{"compound": "transition state of the gas-phase reaction Ru(cyclo[CHCHCHCHN])(EtCp) + Si(OH)4 → Ru(OSi(OH)3)(EtCp) + cyclo[CHCHCHCHNH]", "system": "singlet path; second reactant: a molecular model of a silanol, in a model with no Si-H; surface modeled: silica", "method": "ωB97X-D3(BJ)", "r(H–N) for the bond being formed [Å]": 1.25, "Mayer bond index for the forming H-N bond": 0.55}
{"compound": "Be + Ti system (two neutral atoms in free space)", "system": "energies in the center-of-mass system, classical scattering by the repulsive branch of the lowest state identified", "method": "scalar-relativistic LDA", "remark": "not checked against measurements", "diffusion cross-section Q⁽¹⁾ at E = 100 eV [Å²]": 1.73, "diffusion cross-section Q⁽¹⁾ at E = 300 eV [Å²]": 0.890, "diffusion cross-section Q⁽¹⁾ at E = 1000 eV [Å²]": 0.357, "diffusion cross-section Q⁽¹⁾ at E = 3000 eV [Å²]": 0.135}
{"compound": "reaction cyclo[CH(SiI2)CHCHCHCH]* → (Cp)* + SiI2* on Ni/Si-terminated NiSi(111)", "method": "harmonic transition-state theory on r2SCAN+rVV10//rev-vdW-DF2", "remark": "the same calculation in rev-vdW-DF2 missed its lab check on barriers", "log10(kf/s⁻¹) at 200 °C": 7.2, "log10(kf/s⁻¹) at 300 °C": 8.4, "log10(kf/s⁻¹) at 400 °C": 9.2}
{"compound": "surface reaction NH3* + I* → NH2* + HI* on the Al-terminated Al3Ti(110) surface", "method": "RPBE//rev-vdW-DF2", "remark": "a lower minimum lies just before the saddle", "activation barrier with respect to the separately adsorbed reactants [eV]": 1.53}
{"compound": "Ir(111) with a quarter monolayer of O adsorbed at fcc hollows in a (2×2) pattern", "system": "O atom (bonded to 3 Ir of the surface) of reacted O3 (split into O2 (on Ir) and O (on Ir)), adsorbate coverage of 0.98 per nm²", "method": "PBEsol ΔSCF on r2SCAN+rVV10 geometries", "remark": "not checked against measurements; other products may be lower", "O 1s core-level shift vs. O-bonded O in gaseous O3 (adsorbate-free surface work function added to the binding energy) [eV]": -5.60}
{"compound": "3C-SiC:Bi (F-43m, 1.56% of Si sites, [Bi] = 7.6×10²⁰ cm⁻³)", "system": "non-SOC calculation, ordered array of neutral impurities, host at its undoped r2SCAN lattice constants", "method": "HSE06 on r2SCAN geometries", "remark": "not checked against measurements", "VBM shift upon doping, with host-core alignment [eV]": -0.031, "spectral weight PKm(k) of the valence band edge state [%]": 98, "proportion of the VBM wavefunction residing on Bi [%]": 0.7, "host-core-aligned shift of the conduction band minimum (CBM) with doping [eV]": -0.051, "CBM spectral weight [%]": 98, "atom-projected weight of Bi at the conduction band edge EC [%]": 2.8}
{"compound": "SiCl3OCH3 adsorbed on the Si-terminated TaSi2(10-12) surface", "method": "r2SCAN+rVV10//rev-vdW-DF2", "remark": "the same calculation in rev-vdW-DF2 missed its lab check", "chemisorption or physisorption energy (negative if bound) [eV]": -0.52, "formation energy with respect to gaseous CH4, H2O, SiH4, HCl and H2 [eV]": -2.81}
{"compound": "beta-gallium(III) oxide", "space_group": "C2/m", "system": "As_O center, O site with Ga coordination number 4 and average bond distance 2.01 Å, supercell moment 0 μB for charge +3, 1 μB for charge +2, metastable atomic arrangement for charge +2", "method": "DD-r2SCAN", "remark": "it has rearranged away from the named sites; one charge is never the lowest (negative U); the carrier changes its orbital on the way; the host also self-traps holes; from an extrapolated curve; such barriers missed their lab check, and real ones can be far lower", "Marcus-theory energy barrier to hole capture, initial charge +2 [eV]": 0.58}
{"compound": "reaction Ru(CH3)Cp(CO)* → Ru(CH3)(Cp)* + CO* on Ru(0001)", "method": "RPBE//rev-vdW-DF2", "remark": "this method puts whole depositions too far uphill", "surface reaction energy ΔE, each adsorbate in its own cell [eV]": -0.22}
{"compound": "unsupported (010) nanosheet of 3 cation layers taken from the θ polymorph of Al2O3 (C2/m)", "system": "indexed with a = 11.8 Å, b = 2.9 Å, c = 5.6 Å, no adsorbates", "method": "LDA on r2SCAN+rVV10 geometries", "remark": "not checked against measurements", "energy of the crystal that it was cut from relative to the bulk α (corundum, R-3c) phase [meV per cation]": 127.8}
{"compound": "gas-phase ion-pair formation e⁻ + IrCp(CO)(PH3) → IrCp(CO)⁻ + PH3⁺ + e⁻", "method": "B2GP-PLYP-D3(BJ)//ωB97X-D3(BJ)", "remark": "not checked against measurements", "thermochemical onset at 0 K [eV]": 10.70}
{"compound": "clean W(110) surface", "system": "C atom (bonded to H and 2 C, and to W of the surface; one of 2 alike) of intact adsorbed PhSH, adsorbate coverage of 0.88 per nm²", "method": "r2SCAN+rVV10", "remark": "at best metastable, as a reacted form is lower", "C-H bond distance [Å]": 1.08, "smallest bonded C–C distance [Å]": 1.44, "maximum C–C bond length [Å]": 1.47, "adsorbate–substrate bond distance d(C–W) [Å]": 2.27, "height above the topmost non-hydrogen atom of the adsorbate-free surface [Å]": 2.2}